Simulation summary

formula, case, theory, remark, result
perovskite BaTiO3 with 1 Y for Ti and 1 Ta for Ti in 8 formula units, "lowest arrangement found, stress-free, space group Cm, pseudocubic axes a ≤ b ≤ c", PBEsol on r²SCAN+rVV10 geometries, not checked against measurements, "avg. Ta Born effective charge (BEC, aa component) 7.74 e; ⟨Z*bb⟩ of Ta 7.74 e; avg. Ta Born effective charge (BEC, cc component) 6.66 e; avg. Y Born effective charge (BEC, aa component) 4.98 e; ⟨Z*bb⟩ of Y 4.98 e; avg. Y Born effective charge (BEC, cc component) 4.77 e"
periodic (111) heterostructure of alternating SrTiO₃ and SrZrO₃ perovskite layers, "2 and 2 cation planes in turn, stress-free, space group Pc, pseudocubic axes a ≤ b ≤ c, single domain at 0 K and fixed strain", r²SCAN+rVV10 with PBEsol's Born charges and ε∞, this method missed its lab check; omits the quantum motion that keeps real SrTiO3 non-polar, Tr(ε_static)/3 124; out-of-plane static dielectric constant 78.8; a-axis static dielectric constant 121; static permittivity in the b direction 125; static εr along c 125
N on O's site in amorphous In-Ga-Zn oxide (In:Ga:Zn = 2:1:3), "at an O site originally bonded to Zn at 1.88 Å, Zn at 1.92 Å, In at 2.04 Å", r²SCAN, "a learned potential made the glass; not checked against measurements, and a related check on crystals missed; one site in one model", "energy of the oxygen vacancy filling reaction with half a molecule of N₂ (defect charge 0 unfilled and -1 filled, Fermi level at the conduction band minimum, negative if favoured) 1.32 eV; energy of the oxygen vacancy filling reaction with half a molecule of N₂ (defect charge +2 unfilled and -1 filled, Fermi level at the conduction band minimum, negative if favoured) 1.32 eV"
clean Ru(0001) surface, "methoxo(methyl)bis(methylcyclopentadienyl)hafnium adsorbed on a full inhibitor layer of (dimethylamino)trimethylsilane (bound by SiMe3(NMe2) → SiC5H14N* + ½ H2; 1.9 per nm²), 1.57 nm² periodic slab model", transition-state theory on r²SCAN+rVV10, not checked against measurements; with estimated vibrations, "lg(k_des/s⁻¹), molecular desorption, T = 150 °C 11.9"
amorphous phase of ZrO₂, one N2 molecule, PBE0-D3(BJ) on r²SCAN+rVV10 geometries, "not checked against measurements; a learned potential made the glass; for the intact gas, which may also react with the glass", "solution energy at the most stable site (relative to the free gas, negative if bound, median of 5 cells) 1.15 eV"
V_O-2H complex in a-InZnO with In:Zn = 1:5, "averaged over sites, EF = CBM, ½O₂ and ½H₂ references", HISS, a learned potential made the glass; not checked against measurements, E_f (q = +2) 3.05 eV; E_f (q = 0) 3.33 eV
reaction MoH2Cp2(g) + 2 SiH3N(CH3)2(g) → MoSi2(s) + 2 CH3NCH2(g) + 5 C2H2(g) + 5 H2(g), -, r²SCAN+rVV10//rev-vdW-DF2, "this method missed its lab check, putting depositions too far uphill", "ΔE_rxn (electronic) 12.81 eV; ΔrG at 200 °C, pi = 1 bar for every gas 5.68 eV; ΔrG at 300 °C, pi = 1 bar for every gas 4.39 eV; ΔrG at 400 °C, pi = 1 bar for every gas 3.09 eV"
surface step Pt(CH₃)* + H* → Pt* + CH₄* on the Pt(111) surface, -, harmonic transition-state theory on RPBE//rev-vdW-DF2, "the saddle is only one stage's, and another may be higher; DFT didn't follow the whole path", base-10 logarithm of the per-site forward rate constant in s⁻¹ at 200 °C and unit coverages 9.1; base-10 logarithm of the per-site forward rate constant in s⁻¹ at 300 °C and unit coverages 9.8; base-10 logarithm of the per-site forward rate constant in s⁻¹ at 400 °C and unit coverages 10.4; log10 of the reverse reaction rate per site in s⁻¹ at unit coverages and 300 °C 10.6